Q: What does transition-state theory on r2SCAN+rVV10 give for a single Ti adatom on monolayer MoS2 under 3% of biaxial tension (remark: this method missed its lab check on barriers; may depend on the cell and k-mesh; functionals disagree on its spin)?
A: The rate per path of hopping in the easiest direction (25 °C) is 570000 s⁻¹, the rate per path of hopping in the easiest direction (100 °C) is 1.4e+07 s⁻¹, the rate per path of hopping in the easiest direction (250 °C) is 5.3e+08 s⁻¹ and the rate per path of hopping in the easiest direction (400 °C) is 4e+09 s⁻¹.